Calculated properties

[VASP (PBEsol), unrelaxed] 4 nm of TiN with Σ5(210) boundaries lined with Hf and Cl: common logarithm of the failure time tf in hours = -0.35, E_sol(Cu) = 0.296 eV, Cu migration barrier = 0.943 eV, grain boundary energy per unit area = 1.82 J m⁻²
[PBE activation and segregation energies in a Korhonen-type stress, solute and void model] Cu with 0.3% Sb, 40 nm grains and Σ5(310) boundaries: common logarithm of the failure time tf in hours = 1.71
[PBE activation and segregation energies in a Korhonen-type stress, solute and void model] copper alloyed with 0.15% zirconium and having 150 nm grains with Σ5(310) boundaries: common logarithm of the failure time tf in hours = 6.40
[VASP (PBEsol), unrelaxed] 2 nm of TiN with Σ5(210) boundaries lined with Sc and C: common logarithm of the failure time tf in hours = 0.070, E_sol(Cu) = 0.446 eV, Cu migration barrier = 1.03 eV, grain boundary energy per unit area = 2.38 J m⁻²
[PBE activation and segregation energies in a Korhonen-type stress, solute and void model] Cu with 0.15% Nb, 120 nm grains and Σ5(310) boundaries: common logarithm of the failure time tf in hours = 6.42
[PBE activation and segregation energies in a Korhonen-type stress, solute and void model] Cu with 0.35% Zr, 20 nm grains and Σ5(310) boundaries: common logarithm of the failure time tf in hours = 2.96
[PBE activation and segregation energies in a Korhonen-type stress, solute and void model] Cu with 0.12% In, 200 nm grains and Σ5(100) twist boundaries: common logarithm of the failure time tf in hours = 2.99
[our DFT code (PBE) with saddles] 6 nm thick TiN with C-decorated Σ5(210) grain boundaries: common logarithm of the failure time tf in hours = -0.35, E_sol(Cu) = 0.375 eV, Cu migration barrier = 0.856 eV, grain boundary energy per unit area = 1.89 J m⁻²
[PBE activation and segregation energies in a Korhonen-type stress, solute and void model] Cu with 0.16% Zr, 80 nm grains and Σ5(310) boundaries: common logarithm of the failure time tf in hours = 6.36